LAK on r2SCAN geometries predicts that an O atom (neighbours Zn at 1.92 Å (which has 4 O), Zn at 2.08 Å (4 O), In at 2.16 Å (5 O), In at 2.28 Å (5 O); 3.24 Å from the defect) at an O vacancy (charge +2; the missing O was bonded to 1 In, 1 Ga and 1 Zn; nearest metals In at 2.6 Å, Zn at 2.7 Å, Zn at 2.8 Å, Ga at 2.9 Å and In at 3.1 Å) in amorphous InGaZnO4 (cooled at 270 K/ps) (remark: such values missed their lab check; a learned potential made the glass; includes a lasting rearrangement of the glass; the sign means little, as η is near 1) has a ¹⁷O C_Q of 2.18 MHz and an EFG tensor asymmetry of 0.89.
HSE06 on r2SCAN geometries predicts that an O atom (bonded to 4 In; 3.19 Å from the defect) at an O vacancy holding one H (charge +1; as H on metal; the missing O was bonded to 3 In; nearest metals In at 2.0 Å, In at 2.1 Å, In at 2.2 Å, In at 3.7 Å and In at 3.7 Å) in a-In-Ga-O (cation ratio In:Ga = 3:1) (remark: such values missed their lab check; a learned potential made the glass) has a ¹⁷O C_Q of -0.92 MHz.